DFT results

Within the bands' velocities (r2SCAN, with PBEsol's spin-orbit correction), TaRhGa (space group P63/mmc) (spin-orbit: if heavy) is found to have an unscreened plasma frequency (r2SCAN, spin-orbit corrected where applicable) of 5.38 eV.